{"compound": "Cs2RbKCd4Sb2As2", "space_group": "P1", "method": "HSE06 hybrid DFT", "mean distance from K to its 8 nearest neighbours [Å]": 3.563}